We ran r2SCAN+U on the (001) face of trirutile WV2O6 (VO2 termination above WO2) and found that its directionally averaged tensile surface stress is 0.1 N/m. When the (100) face of PdPu (No. 62) (Pd termination above Pu) is calculated with r2SCAN, the directionally averaged tensile surface stress is 0.4 N/m. When the (001) face of Pd2CaSi2 (No. 139) (a half-occupied layer of Ca termination above Si) is calculated with r2SCAN, the directionally averaged tensile surface stress is -0.2 N/m. We ran r2SCAN+rVV10 on the (010) face of Bi6Al2Ca5 (No. 55) (a half-occupied layer of CaBi2 termination above Ca) and found that its directionally averaged tensile surface stress is 0.7 N/m. When the (010) face of Ir2Y3Ge3 (No. 63) (2 Y termination above 2 Ge) is calculated with r2SCAN, the directionally averaged tensile surface stress is 1.3 N/m. We ran r2SCAN on the (110) face of RuTiSi (No. 46) (a half-occupied layer of Ru termination above Ti) and found that its directionally averaged tensile surface stress is -0.8 N/m. We ran r2SCAN on the (10-11) face of Ni6MgSi6 (No. 191) (a half-occupied layer of Mg termination above Si) and found that its directionally averaged tensile surface stress is 2.7 N/m. When the (011) face of V2TiC2 (No. 71) (V termination above C) is calculated with r2SCAN, the directionally averaged tensile surface stress is 1.8 N/m. We ran r2SCAN on the (10-11) face of NiCo3Y2 (No. 166) (a half-occupied layer of Co termination above Y) and found that its directionally averaged tensile surface stress is 3.7 N/m. When the (131) face of Sc6Se2S3 (No. 12) (Sc6Se2S3 termination above Sc6Se2S3) is calculated with r2SCAN, the directionally averaged tensile surface stress is 2.0 N/m. We ran r2SCAN on the (0001) surface of SrCa2Ag2Al7 (R-3m) (ending in half a plane of Al over Ca) and found that its directionally averaged tensile surface stress is 1.5 N/m. When the (010) face of PdCaSi (No. 14) (PdCaSi termination above PdCaSi) is calculated with r2SCAN, the directionally averaged tensile surface stress is 0.8 N/m. We ran r2SCAN on the (110) face of AlGa2Ti3 (No. 65) (a half-occupied layer of Al termination above Ti) and found that its directionally averaged tensile surface stress is 1.9 N/m. We ran r2SCAN on the (100) face of Ag2Ba5 (No. 15) (Ba termination above Ag) and found that its directionally averaged tensile surface stress is 0.1 N/m. When the (1-10) face of Cu8Sr16O23 (No. 2) (Sr8O8 termination above Cu8O7) is calculated with r2SCAN, the directionally averaged tensile surface stress is 2.0 N/m. When the (211) surface of Nb3Au (Pm-3n) (ending in Nb over NbAu) is calculated with r2SCAN, the directionally averaged tensile surface stress is 1.6 N/m.